{"compound": "TiSi3C4", "space_group": "P3m1", "system": "+2.4% uniaxial strain along [1-100]", "method": "r2SCAN", "strain energy Es [meV per atom]": 7.619, "uniaxial tensile stress (negative in compression) [GPa]": 9.300}
{"compound": "MnGaGe", "space_group": "#129", "system": "-0.8% uniaxial strain along [100]", "method": "MACE-MPA-0 (machine-learned potential)", "strain energy Es [meV per atom]": 0.368, "uniaxial tensile stress (negative in compression) [GPa]": -0.986}
{"compound": "ordered Mg0.25Cd0.75S0.25Se0.75", "space_group": "#160", "system": "+1% biaxial strain in the (0001) plane", "method": "PBEsol", "strain energy Es [meV per atom]": 1.453, "mean in-plane stress σ∥ (positive = tensile) [GPa]": 0.866}
{"compound": "ordered LiMg0.5Zn0.5N", "space_group": "#160", "system": "+3% shear strain between [11-20] and [1-100]", "method": "PET-MAD-S 1.6+D3(BJ) (machine-learned potential)", "strain energy Es [meV per atom]": 2.834, "shear stress component [GPa]": 3.091}
{"compound": "Sc6CuAuIn4", "space_group": "I4/mmm", "system": "-3% biaxial strain in the (001) plane", "method": "r2SCAN+D3(BJ)-ATM", "remark": "doubtful", "strain energy Es [meV per atom]": 8.444}
{"compound": "Pb5SnS5Se", "space_group": "#156", "system": "+1.2% biaxial strain in the (0001) plane", "method": "LDA", "strain energy Es [meV per atom]": 1.960, "mean in-plane stress σ∥ (positive = tensile) [GPa]": 1.008}
{"compound": "Ga2AlN3", "space_group": "#119", "system": "+1.6% uniaxial strain along [110]", "method": "r2SCAN", "strain energy Es [meV per atom]": 1.641, "uniaxial tensile stress (negative in compression) [GPa]": 3.094}
{"compound": "RbKCaSnO4", "space_group": "#10", "system": "+3% biaxial strain in the (001) plane, other dimensions held", "method": "r2SCAN", "strain energy Es [meV per atom]": 18.55, "mean in-plane stress σ∥ (positive = tensile) [GPa]": 6.043}
{"compound": "RbCa2Cl5", "space_group": "Immm", "system": "+2.4% shear strain between [010] and [100]", "method": "mBEEF", "strain energy Es [meV per atom]": 0.254, "shear stress component [GPa]": 0.148}
{"compound": "trigonal Se", "space_group": "P3121", "system": "+1% uniaxial strain along [0001]", "method": "LDA", "remark": "doubtful: it relaxed to a cell whose proportions differ from the given one's by over 8%", "strain energy Es [meV per atom]": 0.551, "uniaxial tensile stress (negative in compression) [GPa]": 0.760}
{"compound": "2H-WSe2", "space_group": "P63/mmc", "system": "+1.5% biaxial strain in the (0001) plane", "method": "optB88-vdW", "strain energy Es [meV per atom]": 6.254, "mean in-plane stress σ∥ (positive = tensile) [GPa]": 3.038}
{"compound": "LaYCu2S4", "space_group": "#164", "system": "+1.5% biaxial strain in the (11-20) plane, other dimensions held", "method": "PET-OMat-S+D3(BJ) (machine-learned potential)", "strain energy Es [meV per atom]": 5.785, "mean in-plane stress σ∥ (positive = tensile) [GPa]": 2.248}
{"compound": "InGa5P5Sb", "space_group": "#156", "system": "+2.4% biaxial strain in the (0001) plane", "method": "r2SCAN", "strain energy Es [meV per atom]": 13.29, "mean in-plane stress σ∥ (positive = tensile) [GPa]": 3.761}
{"compound": "NiAuSn", "space_group": "#139", "system": "-1.5% uniaxial strain along [100]", "method": "SevenNet-0 (machine-learned potential)", "strain energy Es [meV per atom]": 1.036, "uniaxial tensile stress (negative in compression) [GPa]": -1.257}
{"compound": "pyrochlore Ca2Ta2O7", "system": "-1.5% uniaxial strain along [111]", "method": "r2SCAN+SOC", "strain energy Es [meV per atom]": 2.625, "uniaxial tensile stress (negative in compression) [GPa]": -4.345}
{"compound": "PbSnSSe", "space_group": "#160", "system": "-1% biaxial strain in the (0001) plane", "method": "r2SCAN", "strain energy Es [meV per atom]": 1.468, "mean in-plane stress σ∥ (positive = tensile) [GPa]": -0.837}
{"compound": "cubic BAs", "system": "+1.5% uniaxial strain along [001]", "method": "GFN1-xTB (tight binding)", "strain energy Es [meV per atom]": 2.276, "uniaxial tensile stress (negative in compression) [GPa]": 3.724}
{"compound": "ordered InAs0.5P0.25Sb0.25", "space_group": "#82", "system": "+1% biaxial strain in the (001) plane", "method": "PET-MAD-S 1.6 (machine-learned potential)", "strain energy Es [meV per atom]": 1.201, "mean in-plane stress σ∥ (positive = tensile) [GPa]": 0.657}
{"compound": "Ba2AuO2Cl", "space_group": "#166", "system": "-1% biaxial strain in the (11-20) plane", "method": "MACE-MPA-0 (machine-learned potential)", "strain energy Es [meV per atom]": 0.960, "mean in-plane stress σ∥ (positive = tensile) [GPa]": -0.565}
{"compound": "rhombohedral GeTe", "system": "+1% uniaxial strain along [1-100], other dimensions held", "method": "r2SCAN", "strain energy Es [meV per atom]": 0.787, "uniaxial tensile stress (negative in compression) [GPa]": 0.895}
{"compound": "chalcopyrite ZnSnP2", "space_group": "I-42d", "system": "-1% biaxial strain in the (001) plane", "method": "PET-OMat-S+D3(BJ) (machine-learned potential)", "strain energy Es [meV per atom]": 1.470, "mean in-plane stress σ∥ (positive = tensile) [GPa]": -1.058}
{"compound": "ordered Sc0.25Ga0.25Al0.5N", "space_group": "#111", "system": "-1.5% uniaxial strain along [001]", "method": "AM05", "strain energy Es [meV per atom]": 0.964, "uniaxial tensile stress (negative in compression) [GPa]": -1.688}
{"compound": "AlB5N6", "space_group": "#156", "system": "+2.25% biaxial strain in the (0001) plane, other dimensions held", "method": "r2SCAN", "strain energy Es [meV per atom]": 16.93, "mean in-plane stress σ∥ (positive = tensile) [GPa]": 17.96}
{"compound": "MgSbO2F", "space_group": "P21/m", "system": "+2% uniaxial strain along [001], other dimensions held", "method": "rVV10", "strain energy Es [meV per atom]": 2.190, "uniaxial tensile stress (negative in compression) [GPa]": 2.463}
{"compound": "stannite Cu2CdSnTe4", "system": "-1.6% uniaxial strain along [001]", "method": "r2SCAN", "strain energy Es [meV per atom]": 0.885, "uniaxial tensile stress (negative in compression) [GPa]": -0.569}
{"compound": "CoB", "space_group": "#62", "system": "+1.5% shear strain between [001] and [010]", "method": "HSE06", "strain energy Es [meV per atom]": 1.264, "shear stress component [GPa]": 3.632}
{"compound": "IrPdCuAl", "space_group": "F-43m", "system": "+1% uniaxial strain along [110]", "method": "MACE-MPA-0 (machine-learned potential)", "strain energy Es [meV per atom]": 0.739, "uniaxial tensile stress (negative in compression) [GPa]": 1.760}
{"compound": "Cd4Zn3S5Te2", "space_group": "#160", "system": "+0.5% biaxial strain in the (0001) plane", "method": "PET-OMat-S+D3(BJ) (machine-learned potential)", "strain energy Es [meV per atom]": 0.329, "mean in-plane stress σ∥ (positive = tensile) [GPa]": 0.417}
{"compound": "In5GaAs2Sb4", "space_group": "#5", "system": "+3% biaxial strain in the (001) plane", "method": "PBEsol", "strain energy Es [meV per atom]": 13.43, "mean in-plane stress σ∥ (positive = tensile) [GPa]": 2.233}
{"compound": "FeAsTe", "space_group": "#14", "system": "-3% uniaxial strain along [010]", "method": "r2SCAN", "strain energy Es [meV per atom]": 14.94, "uniaxial tensile stress (negative in compression) [GPa]": -9.145}
{"compound": "Ga2AlP2As", "space_group": "#119", "system": "-0.75% biaxial strain in the (001) plane", "method": "PBEsol", "strain energy Es [meV per atom]": 1.084, "mean in-plane stress σ∥ (positive = tensile) [GPa]": -0.978}
{"compound": "SnGeSi", "space_group": "#12", "system": "-2.4% biaxial strain in the (100) plane", "method": "PET-OMAD-S (machine-learned potential)", "strain energy Es [meV per atom]": 10.45, "mean in-plane stress σ∥ (positive = tensile) [GPa]": -2.741}